* single Mg impurity on a subsurface Ni site 2.0 Å deep in ferromagnetic Ni(111): RPBE on rescaled rev-vdW-DF2 geometries (remark: the same calculation in rev-vdW-DF2 missed its lab check on pure metals) Mg-on-Ni substitutional formation energy E_form with chemical potentials from the elemental solids (Ni ferromagnetic) -0.21 eV, solute segregation energy (zero at the corresponding site 4.0 Å deep, negative where this site is more stable) -0.14 eV
* Ni in place of one Si atom in the top plane of the Si-terminated C49-TiSi2(021) surface, axes a < c < b, Ni relaxes off the site: RPBE on rescaled rev-vdW-DF2 geometries (remark: the same calculation in rev-vdW-DF2 missed its lab check on pure metals; the real surface would probably be partly covered by its own adatoms) substitution energy E_sub (Ni from FM bulk Ni, Si to bulk Si) 0.41 eV